| Crystal | Symmetry | Case | Functional | Remark | Density of states within about 0.4 eV of the Fermi energy [states/eV per atom] |
|---|---|---|---|---|---|
| HfZrCuSi4 | Cmcm | - | HSE06 | - | 0.209 |
| hexagonal SnTaSe2 | No. 194 | substitutional vanadium impurity at the tantalum site, 1 in 8 | OFR2 | - | 0.425 |
| PdSeI2 | P21/m | - | r2SCAN+D3(BJ) | - | 0.254 |
| tetragonal Ru2YbSi2 | No. 139 | - | r2SCAN | doubtful: the average over energy may be far from the value at the Fermi level itself, and can even change the other way | 2.936 |
| BaAuCu | P-6m2 | - | HISS | doubtful | 0.318 |
| monoclinic SnPt2Sb3 | No. 6 | neutral vacant platinum site (next to 4 Sb and 2 Sn), 24-atom cell | HSE12s | - | 0.296 |
| Zr4CuP | P4/mcc | neutral P-on-Cu antisite, 24-atom cell | optB88-vdW | - | 0.859 |
| trigonal Sn2CuAu | No. 164 | neutral vacant copper site (next to 1 Au, 1 Cu and 6 Sn), 36-atom cell | r2SCAN+D3(BJ)-ATM | - | 0.329 |